Simulation summary

- CsCl-type ZnAu, neutral Zn vacancy defect (Vac_Zn), supercell size: 32 atoms: GGA-PBE density of states within about 0.4 eV of the Fermi level 0.256 states/eV per atom
- IrLaGe₃ (space group I4mm, tetragonal), Sb atom occupying a Ge lattice site (Sb_Ge) (5-fold site), 1 of 15 replaced: r²SCAN+SOC density of states within about 0.4 eV of the Fermi level 0.301 states/eV per atom
- MoHfCN (space group P3, trigonal), Ru atom occupying a Mo lattice site (Ru_Mo) (6-fold site), 1 of 9 replaced: RPBE density of states within about 0.4 eV of the Fermi level 0.292 states/eV per atom
- HfNbTe₄ (space group P6̄m2, hexagonal), neutral Te-on-Nb antisite defect (Te_Nb), supercell size: 24 atoms: rev-vdW-DF2 density of states within about 0.4 eV of the Fermi level 0.537 states/eV per atom
- RhCu3Al8 (space group C2): WC density of states within about 0.4 eV of the Fermi level 0.369 states/eV per atom
- A15 SnZr₃: TPSS density of states within about 0.4 eV of the Fermi level 1.248 states/eV per atom
- AlMoSi (space group P3₂12, trigonal), In atom occupying an Al lattice site (In_Al), 1 of 9 replaced: MS2 density of states within about 0.4 eV of the Fermi level 0.439 states/eV per atom
- ScGeSbTe₄ (space group R3m, rhombohedral), Sn atom occupying a Sb lattice site (Sn_Sb), 1 of 4 replaced: rVV10 density of states within about 0.4 eV of the Fermi level 0.134 states/eV per atom